First-principles data

transition-state theory with Eckart tunneling on PBE0-D3(BJ)//ωB97X-D3(BJ) gives the gas-phase oxidative addition Ru(CO)3 + H2 → RuH2(CO)3 (remark: the same calculation in ωB97M-V missed its lab check on rates; in ωB97M-V at 300 °C it's limited by collisions, so only an upper bound; overstated, as the saddle lies below the reactants; may be far slower at low pressure) a log10(k∞/cm³ molecule⁻¹ s⁻¹) at 100 °C of -8.8, a log10(k∞/cm³ molecule⁻¹ s⁻¹) at 200 °C of -8.8, a log10(k∞/cm³ molecule⁻¹ s⁻¹) at 300 °C of -8.7 and a log10(k∞/cm³ molecule⁻¹ s⁻¹) at 400 °C of -8.7.
HISS predicts that a vanadium-on-Si substitution in alpha-quartz SiO2 (#154) (net spin 0 μB at charge +1 and 1 μB at charge 0) (remark: such values missed their lab check) has an emission FWHM at 0 K for electron capture in charge state +1 of 0.72 eV and a full width at half maximum of the emission band at 0 K for hole capture at charge 0 of 0.70 eV.
PBEsol on rescaled r2SCAN geometries gives a free-standing wire, 0.78 nm across and running along [110], of Ag (#225) (8 atoms per repeat) (remark: not checked against measurements) an energy ΔE above the bulk crystalline phase (T = 0 K) of 0.626 eV per atom and an effective surface energy γ_eff at 0 K (excess energy per nominal area) of 1.16 J/m².
scalar-relativistic Hartree-Fock predicts that an isolated Ge⁰–Hg⁰ atom pair (lowest electronic state found, relative to the separate atoms) (remark: not checked against measurements) has an interaction potential at an internuclear distance of 2.4 Å of 0.375 eV.
r2SCAN with HSE06 band edges predicts that interstitial Ti in B4C (Cm) (remark: a lower state may be missing) has a lower end of the stable charge-state range of -2 e.
r2SCAN ΔSCF predicts that the Si_Al–O_i pair in corundum (Al2O3) (charge +1, atom: Al with 6 O at 1.83 to 2.25 Å, 2.9 Å from the defect) (remark: such values missed their lab check, which had only other elements) has a change in aluminum 2p binding energy from its perfect-crystal value of 0.57 eV, an initial-state component of the aluminum 2p XPS chemical shift, referenced to the defect-free host of 0.57 eV and a ΔEB(Al 2p) due to final-state effects (vs. the pristine host) of 0.00 eV.
LAK on r2SCAN geometries predicts that a Zn atom (bonded to 4 O at 1.91 to 2.04 Å) in amorphous InGaZnO4 of low density (5.24 g/cm³) (defect-free, quenched sample 7) (remark: such values missed their lab check; a learned potential made the glass) has a QCC C_Q for Zn-67 of 21.3 MHz.
r2SCAN-D4//ωB97X-D3(BJ) gives the Nb + O dissociation channel of the isolated NbO molecule (remark: not checked against measurements) a D_0 of 7.53 eV.
r2SCAN predicts that a Ga DB (Sb_2O back-bonded) near Al2O3/GaSb(001) with Ga termination (0.0 Å into the GaSb from interface 1, the upper cation-terminated (001) face of GaSb against Al2O3) (remark: one site in one model; a metastable level in HSE06; the same calculation in HSE06 failed its lab check on Si and SiC) has a Fermi level position above the GaSb VBM where the stable charge state changes between +1 and 0 of 0.13 eV and a Fermi level position above the GaSb VBM where the stable charge state changes between 0 and -1 of 0.12 eV.
HSE06 on r2SCAN+rVV10 geometries predicts that polar o-Hf0.5Zr0.5O2 with 18.8% of the cations replaced by Ga and 4.69% of the O sites left vacant as compensation (stress-free, one quasi-random Hf13Zr13Ga6O61 cell, uniform polarization reversal with oxygen crossing the cation planes, through Pbcm) has a calculated energy band gap (at the transition state) of 4.8 eV.
transition-state theory on optB88-vdW//r2SCAN+rVV10 gives the reaction O-H* + Ru(EtCp)(NC4H4) → O-Ru(NC4H4)* + EtCpH (Ru(EtCp)(NC4H4) = (ethylcyclopentadienyl)(pyrrolyl)ruthenium) on a-Ta2O5 slab with 4.7 surface OH per nm² (1.27 nm² cell, gas at 10 Pa) (remark: r2SCAN+rVV10 missed its lab check on sticking probabilities; one patch of a glass that a learned potential made; the slab has a lower form; with estimated vibrations) a log10 of the surface reaction rate constant relative to the adsorbed state, k in s⁻¹, T = 250 °C of -7.6.
harmonic transition-state theory on RPBE//rev-vdW-DF2 predicts that the reaction AlHCl* → AlCl* + H* on Ir(111) has a log10(k_rev/s⁻¹) at 300 °C, per site at unit coverages of 12.6.
HSE06 on r2SCAN geometries predicts that an O atom (bonded to 1 In and 3 Zn at 1.96 to 2.13 Å) (the lower in coupling of 2 such) in amorphous In-Zn-O with In:Zn = 1:3 (defect-free, quenched sample 4) (remark: such values missed their lab check; a learned potential made the glass) has a ¹⁷O quadrupolar coupling constant C_Q of -3.80 MHz.
r2SCAN gives an In atom (neighbours O at 2.05, 2.14, 2.20, 2.21 and 2.32 Å; nearest metal Zn at 3.02 Å; 2.32 Å from the defect) at an O vacancy (charge +1; the missing O was bonded to 1 In, 1 Ga and 1 Zn; nearest metals Ga at 2.0 Å, Zn at 2.2 Å, In at 2.3 Å, In at 2.9 Å and Zn at 3.2 Å) in amorphous phase of In-Ga-Zn-O with 2:1:3 cation stoichiometry (remark: not checked against measurements; a learned potential made the glass; this method's Ga and In couplings were 30 to 70% too small in two measured radicals; the isotropic part lacks core polarization; this form is never the stable one in HSE06) an isotropic part of the ¹¹⁵In hyperfine tensor of 185 MHz, a ¹¹⁵In hyperfine interaction along the principal axis of weakest coupling of 178 MHz, an intermediate-magnitude principal value of the ¹¹⁵In hyperfine tensor of 178 MHz and an A_max(¹¹⁵In) (hyperfine principal value of largest magnitude) of 199 MHz.
a collision-limit estimate on ωB97M-V//PBE0-D3(BJ) predicts that the gas-phase reaction Si(OH)2 → Si(OH) + OH (remark: not checked against measurements) has a log10 of the upper-bound first-order rate constant (s⁻¹) in the high-pressure limit at 200 °C of -40.5, a log10 of the upper-bound first-order rate constant (s⁻¹) in the high-pressure limit at 300 °C of -30.3 and a log10 of the upper-bound first-order rate constant (s⁻¹) in the high-pressure limit at 400 °C of -23.2.
r2SCAN gives Ni interstitial migration in HfO2 (#29) (path: the lowest for long-range travel along one line, charge 0) (remark: not checked against measurements) a migration energy ΔEm of 0.94 eV, a migration volume (positive if pressure raises the barrier) of 4.2 Å³, a biaxial strain sensitivity of the activation energy for migration, (001) plane, tension positive of -114 meV/% and a change in migration barrier per unit tensile strain, uniaxial stress along [100] of -77 meV/%.